[DFT-PBEsol] orthorhombic O₂Pb(100) surface (Pnma, #62), thickness t = 4.1 Å: calculated E_g = 0.33 eV [measured: bulk O2Pb (β, P42/mnm): optical gap = 1.7 eV]
[HSE12s] monoclinic BiLa₆Se₅ (C2/m, #12): calculated E_g = 0.00 eV
[hybrid DFT (HSE06)] cubic BaCuSi (P2₁3, #198): near-Fermi-level density of states (DOS, window half-width ≈ 0.4 eV) = 0.464 states/eV per atom
[DFT-PBEsol] monoclinic FInMoO₄ (C2/m, #12), point defect As_{O} (site 3 of 3), 1 out of 16: net magnetic moment of the simulation cell (spin only) = 1 μ_B, maximum spin magnetic moment on a single atom = 0.385 μ_B
[DFT (r2SCAN)] rhombohedral Fe₂LaSi(112̄0) surface (R3̄m, #166), thickness t = 8.1 Å: work function Φ = 3.60 eV
[DFT (r2SCAN)] rhombohedral FeNi₂Pt₂(112̄0) surface (R3m, #160), thickness t = 8.0 Å: work function Φ = 4.68 eV
[mBEEF] sinoite (N₂OSi₂), point defect Au_{Si}, 1 out of 16 (remark: doubtful: it includes the strain energy of another functional's geometry): substitutional energy = 10.42 eV
[DFT (r2SCAN)] orthorhombic MgMoO₆Te (P2₁2₁2, #18), two-dimensional (2D) nanosheet, 2-layer slab: EA = 4.84 eV